Calculated properties

When the reaction O-H* + Ru(EtCp)2 → O-Ru(EtCp)* + EtCpH (Ru(EtCp)2 = bis(ethylcyclopentadienyl)ruthenium) at a full inhibitor layer of (dimethylamino)trimethylsilane (bound by SiMe3(NMe2) + H* → SiC3H9* + C2H7N; 2.5 per nm²), less one molecule per cell, on α-cristobalite SiO2(101) with 4.9 single silanols per nm² (1.63 nm² cell) is calculated with ωB97M-V//r²SCAN+rVV10 (remark: not checked against measurements; from a constrained structure, not a true saddle), the transition-state energy (relative to the separated reactants) is 1.81 eV and the activation barrier (from the adsorbed state) is 2.75 eV.

We ran rev-vdW-DF2//r²SCAN+rVV10 on the reaction [C5H7O2]* + MoO2Cl2 → Cl* + [C5H7O2]MoO2Cl* at a full inhibitor layer of acetylacetone (enol) (bound by Hacac → C5H7O2* + ½ H2; 2.7 per nm²) on bare W(110) (1.48 nm² cell) (remark: not checked against measurements; an unconfirmed saddle; the top may be a constrained point on the way into the layer) and found that its transition-state energy (relative to the separated reactants) is 0.47 eV and its activation barrier (from the adsorbed state) is 0.99 eV.

When the reaction TiCl4 → TiCl3* + Cl* at a full inhibitor layer of bis(dimethylamino)dimethylsilane (bound by SiMe2(NMe2)2 → SiC6H17N2* + ½ H2; 1.9 per nm²) on clean Ru(0001) surface (simulation cell cross-section 1.57 nm²) is calculated with rev-vdW-DF2//r²SCAN+rVV10 (remark: not checked against measurements; the inhibitors move aside, over an unknown barrier; the top may be a constrained point on the way into the layer), the transition-state energy (relative to the separated reactants) is -0.41 eV and the shift of the transition-state energy by the inhibitor (inhibited less uninhibited surface, each at its best site) is 2.36 eV.

When the reaction Mo(CO)6 → MoC6O6(NH2)* (in which the surface's Si-N bond parts, with what it took from the surface in brackets) at a full inhibitor layer of methanesulfonic acid (bound by MeSO3H + NH2* → CH3SO3* + NH3; 3.4 per nm²) on amorphous Si3N4 film surface with NH2 and NH site densities of 4.3 and 4.3 nm⁻², respectively (simulation cell cross-section 1.16 nm²) is calculated with ωB97M-V//r²SCAN+rVV10 (remark: not checked against measurements; an unconfirmed saddle; its edge-sharing tetrahedra may be unusually reactive; one patch of a glass that a learned potential made; the slab has a lower form), the transition-state energy (relative to the separated reactants) is 1.84 eV, the activation barrier (from the adsorbed state) is 2.57 eV and the shift of the transition-state energy by the inhibitor (inhibited less uninhibited surface, each at its best site) is 0.67 eV.